Computed values

We ran r2SCAN with a full core hole on an O atom (neighbours Ga at 1.85 Å (which has 4 O), In at 2.11 Å (5 O), In at 2.12 Å (6 O)) in amorphous InGaZnO4 of low density (4.75 g/cm³) (defect-free, quenched sample 8, 1 eV broadening, energy scale calibrated to ZnO's measured peak) (remark: not checked against measurements; a learned potential made the glass) and found that its cross section at the 1st of 3 maxima in the O K-edge NEXAFS spectrum is 0.96 Mb, its X-ray absorption cross-section σ at the 2nd of 3 O K-edge peaks is 0.85 Mb and its σ_peak (O K-edge XAS, peak 3 of 3) is 0.47 Mb.